First-principles data

With rSCAN, we obtain for orthorhombic Fe2Mn2NbTi [Cmc21] (remark: doubtful: it includes the strain energy of another functional's geometry) a ΔE_mix vs. P63mc TiNbFe4 and P63mc TiNbMn4 of 71.33 meV/atom.